First-principles data

With r²SCAN ΔSCF on r²SCAN+rVV10 geometries, we obtain for a surface Ir atom (bonded to H and 9 Ir; level with the adsorbate-free surface's top heavy atom; one of 4 alike) beside reacted SiH3(NiPr2) (split into C6H14NSi (on Ir) and 3 × H (on Ir)) on bare Ir(111) surface (surface concentration Γ = 0.98 nm⁻²) (remark: its lab check passed, but had no case like this; other products may be lower) a binding energy of the Ir 4f7/2 photoemission line (zero at the Fermi level, calibrated using one measured line) of 60.36 eV, a ΔE<sub>B</sub>(Ir 4f7/2) relative to the substrate line of -0.45 eV, an initial-state Ir 4f7/2 chemical shift referenced to the substrate signal of -0.46 eV and a final-state (screening) contribution to the Ir 4f7/2 binding energy shift from the substrate line of 0.01 eV.